Calculated properties

Calculations on RbAgCl$_{2}$ (P$\bar{3}$m1, no. 164) with SevenNet-l3i5 (machine-learned potential) yield a volume of 29 A^3/atom.